Simulation summary

We ran r2SCAN on a near-interface Si dangling bond with two Si and one O back-bonds at SiO2 on Si-strained Si0.75Ge0.25(001) (0.7 Å into the Si0.75Ge0.25 from interface 2, total charge +1, reaction: Si-H → H in one of that atom's back bonds) (remark: one path at one site in one model; the same calculation in HSE06 missed its lab check) and found that its saddle-point energy relative to the isolated neutral passivated site and a hole at the top of the Si0.75Ge0.25 valence band is 2.06 eV.